First-principles data

[DFT-LDA] a 5-layer stack of BN in Ab Ca Ab Bc Ca stacking, sites lettered from the bottom, anions in capitals (remark: not checked against measurements): electrostatic potential offset of layer 2 relative to layer 1 (averaged over each layer's atoms, layers labelled from the bottom) = -126.4 mV, electrostatic potential offset of layer 3 relative to layer 2 (averaged over each layer's atoms, layers labelled from the bottom) = 142.7 mV, electrostatic potential offset of layer 4 relative to layer 3 (averaged over each layer's atoms, layers labelled from the bottom) = 147.8 mV, electrostatic potential offset of layer 5 relative to layer 4 (averaged over each layer's atoms, layers labelled from the bottom) = 131.3 mV